DFT results

According to BEEF-vdW, a nickel atom occupying a platinum lattice site (NiPt) (5-fold site) in SrPt3Ga4 (P4/mmm) (x_Ni = 8.33%) has a density of states N(E) averaged over approximately EF ± 0.4 eV of 0.456 states/eV per atom.